DFT results

formula & symmetry & case & functional & remark & result \\
\hline
MgZn2-type ScFe2 & - & biaxially strained by -3% in the (10-10) plane & PET-OMat-S (machine-learned potential) & - & energy relative to the unstrained structure 16.70 meV per atom; mean in-plane normal stress in the tension-positive convention -6.827 GPa \\
Ta5N6 & P63/mcm, #193 & +0.8% axial strain in the [11-20] direction & GGA-PBE & - & energy relative to the unstrained structure 0.915 meV per atom; σ (uniaxial, tension positive) 3.426 GPa \\
rhombohedral BaTiO3 & R3m & -1.6% uniaxial strain along [0001] & rigid-ion Morse (force field) & doubtful & energy relative to the unstrained structure 3.263 meV per atom; σ (uniaxial, tension positive) -5.084 GPa \\
In2BrI & Cm, #8 & biaxially strained by -2% in the (001) plane & PET-OMAD-S (machine-learned potential) & - & energy relative to the unstrained structure 2.432 meV per atom; mean in-plane normal stress in the tension-positive convention -0.618 GPa \\
Mo3TlTe3 & P63/m, #176 & +1.5% uniaxial deformation along [11-20], cell otherwise fixed & PET-OMat-S (machine-learned potential) & - & energy relative to the unstrained structure 0.675 meV per atom; σ (uniaxial, tension positive) 0.515 GPa \\
ZnTe & F-43m & +1.6% biaxial strain in the (001) plane, other dimensions held & PET-OMAD-S (machine-learned potential) & - & energy relative to the unstrained structure 4.635 meV per atom; mean in-plane normal stress in the tension-positive convention 1.585 GPa \\
In2GaAlO6 & P-6m2, #187 & biaxially strained by +1.5% in the (11-20) plane & GGA-PBE & - & energy relative to the unstrained structure 4.140 meV per atom; mean in-plane normal stress in the tension-positive convention 4.032 GPa \\
In2Ga3As5 & C2, #5 & -2.4% axial strain in the [100] direction & SevenNet-l3i5 (machine-learned potential) & - & energy relative to the unstrained structure 3.076 meV per atom; σ (uniaxial, tension positive) -1.546 GPa \\